First-principles data

Compound & Space group & System & Method & Remark & Result \\
\hline
β-Ga2O3 (C2/m) with H on 2.78% of the O sites (1.6×10²¹ cm⁻³) & - & periodic array of neutral dopants, site beside 3 Ga (1 of them tetrahedral), at the undoped r2SCAN lattice, second-lowest competing form, moved to the site beside 4 Ga, site symmetry m & r2SCAN & not checked against measurements & energy relative to the preferred form with site symmetry m 0.25 eV; average bond length around H 2.159 Å; shortest distance from H to an atom in its first coordination shell 1.616 Å; longest bond length around H 2.409 Å; distance of H from the ideal lattice position 0.28 Å \\
α-quartz SiO$_{2}$ & - & P$_{\mathrm{Si}}$–As$_{\mathrm{Si}}$ center, charge -1, spin 1/2, about C1 symmetry, nucleus: O with 2 Si at 1.61 to 1.64 Å, 3.19 Å from the atom with the most spin & r2SCAN on HSE06 geometries & this charge is never the stable one & quadrupolar coupling constant χ of oxygen-17 -5.21 MHz; atomic spin population (Voronoi partitioning) 0.039 electrons \\
the gas-phase dissociation Si(NEt2)2 → Si(NEt2) + NEt2 & - & - & B2GP-PLYP-D3(BJ)//ωB97X-D3(BJ) & not checked against measurements & ΔE$_{diss}$(0 K) 3.47 eV \\
ZrSi2 & Cmcm & (131) surface, outer planes as cut: Zr/Si/Si/Zr at depths of 0.0/0.1/1.9/2.0 Å, axes: 3.7 × 14.8 × 3.7 Å & r2SCAN+rVV10//rev-vdW-DF2 & not checked against measurements & surface energy per unit area (at mid-range chemical potentials) 2.5 J m-2 \\